Calculated properties

GeSiO4 (P3121), interstitial Ag | r2SCAN, against HSE06's band edges | donor depth below E_c: 1.94 eV | acceptor ionisation energy (E_A − E_V): 4.56 eV | depth of the defect's deepest level from the nearer band edge: 1.94 eV
tetragonal SrAu5Hg (I-4m2) | r²SCAN (remark: with spin-orbit coupling) | energy relative to competing phases: 45 meV per atom
monoclinic Cd2Si(P2O7)2 (C2/c) | a fit to the RPA's screening (on r2SCAN's bands) | range-separation parameter of the model dielectric function: 1.38 Å⁻¹
UTaC2 (I41/amd), (100) surface | r2SCAN+rVV10 | surface energy γ: 2.02 J m⁻²
MgGa2SiN4 (I-42m) | r²SCAN | bulk elastic modulus: 194 GPa
trigonal Ce3Al4Si6 (P-3m1), (10-13)-oriented surface | r²SCAN (remark: on (10−13), next to Ce and Si) | kinetic barrier to dissociation of surface-bound H2 with the r2SCAN meta-GGA: 0.76 eV | r2SCAN activation energy for H2 dissociation from the gas phase: 0.61 eV | r2SCAN dissociative adsorption energy of H2 (adjacent fragments): 0.23 eV | r2SCAN TS energy for H2 dissociation relative to the gas-phase molecule and clean surface: 0.61 eV
monoclinic V(SH)S (Pm) | r²SCAN (remark: the magnetic order is undecided) | net spin moment: 0.00 μB per atom
alpha-zirconium oxyphosphate | r²SCAN | calculated band gap: 4.86 eV
monoclinic CuVO3 (C2/c) | HSE | calculated band gap: 1.51 eV
hexagonal ordered Sc1.5In0.5N (P6_3/mmc) | r²SCAN | surface energy γ of the lowest-energy face in its most stable termination: 1.03 J m⁻² | work function ϕ of the energetically favoured termination of the easiest-to-form crystal face: 4.38 eV
rhombohedral Al54AsN53 (R3) | HSE | calculated SOC-corrected band gap: 4.51 eV
triclinic Ga7WSi8O28 (P1) | HSE | calculated band gap: 1.85 eV
tetragonal CuInSiTe4 (I-4), (114)-oriented surface | r2SCAN+rVV10 (remark: may be polar) | surface energy γ: 0.58 J m⁻²
monoclinic ordered CuAlTe0.5S1.5 (C2) | r2SCAN+rVV10 | volume per atom: 20.1 Å^3/atom
tetragonal Ag2CdSiTe4 (I-42m), neutral vacant Te site (Va_Te), tellurium chemical potential at its upper limit | r2SCAN+rVV10 | formation energy: 1.83 eV
Ti6Ni16Ge7 (Fm-3m) | r²SCAN | rms group velocity of electrons at the Fermi energy: 1.80 10⁵ m/s | ω_p (E ∥ a): 1.99 eV | ω_p,b: 1.99 eV | c-axis plasma frequency: 1.99 eV